substitutional tantalum on an ruthenium site in a-Ru₃₇Ta₃₇N₂₆ (site-averaged) was studied in DFT (r2SCAN) (remark: not checked against measurements; a learned potential made the glass; some hops end in hardly any well; only 1 site gave a value; sites were chosen for an easy hop of the host's atom), where its energy barrier for hopping into an adjacent Ru vacancy equals 1.69 eV and its Ea(vacancy hop) − Ea(Ru self-hop), from barrier difference minus vacancy binding equals -0.51 eV.
the gas-phase dissociative ionization e⁻ + tBuCHO → CH3C(CH2)(CH3)CHO⁺ (rearranged) + H + 2 e⁻ (parent molecule: 2,2-dimethylpropanal) was studied in ωB97M-V//ωB97X-D3(BJ), where its 0 K thermochemical limit for the reaction equals 10.95 eV.
β-Ga2O3 (C2/m) with H on 1.11% of the O sites (6.3×10²⁰ cm⁻³) (periodic array of neutral dopants, site beside 3 Ga (1 of them tetrahedral), at the undoped r2SCAN lattice, site symmetry m, no spin-orbit coupling) was studied in LAK on r2SCAN geometries (remark: not checked against measurements; another form is close in energy, and other methods may prefer it), where its dopant scattering strength for electrons 0.92 eV from the band edge at scattering vector 0.56 Å⁻¹, as rms matrix element times cell volume equals 160 eV Å³.
An O atom (bonded to 2 In and 3 Zn; to 2 In and 2 Zn without the defect; 3.15 Å from the defect) at interstitial H (charge -1; as a hydroxyl; nearest metals Zn at 2.3 Å, In at 2.5 Å, In at 2.6 Å, In at 2.8 Å and In at 2.8 Å) in amorphous InZnO_x (In/Zn = 1/1) was studied in DFT (r2SCAN) (remark: not checked against measurements; a learned potential made the glass; metals trap two of the electrons, and in HSE06 such forms are almost never as stable as charge +1; includes a lasting rearrangement of the glass; without the cell's charged background, about 0.2 eV higher per unit of positive charge; with the core hole its sign may differ), where its O 1s binding energy shift in the initial-state approximation, relative to the O mean in the pristine film equals 0.06 eV and its initial-state oxygen 1s core-electron binding energy minus that of the same atom without the defect equals -0.09 eV.
the gas-phase ligand-exchange reaction MoO₂F₂ + BH₃ → MoH(O)₂F + BH₂F was studied in r2SCAN-D4//ωB97X-D3(BJ) (remark: not checked against measurements), where its reaction enthalpy ΔHr (298 K) equals -11.4 kJ mol⁻¹.
Within DFT (r2SCAN), fluorine substituting for oxygen (F_O) in tetragonal TiSrO₃ (space group I4/mcm, tetragonal) (charge +1, on the O site with 2 Ti at 1.96 Å and 4 Sr at 2.67 to 2.85 Å, atom: O with 2 Ti at 1.81 to 2.02 Å and 4 Sr at 2.68 to 2.91 Å, 3.9 Å from the defect) is found to have a ground-state Bader charge of O of -1.26 e and an O Bader charge variation ΔQ with respect to the perfect lattice of 0.05 e.
Within RPBE//rev-vdW-DF2, the reaction CH2CHCH2O* → CH2CHCHO* + H* on Cu(111) is found to have a forward activation barrier from the adsorbed reactant of 0.99 eV.
P21/c HfO₂ co-doped with 3.12% La and 3.12% Gd on the cation sublattice, charge-compensated by vacancies on 1.56% of O sites (unstressed, disorder represented by a single Hf₃₀LaGdO₆₃ quasirandom cell) was studied in DFT (PBEsol) (remark: not checked against measurements), where its one third of the trace of the optical dielectric tensor equals 4.92.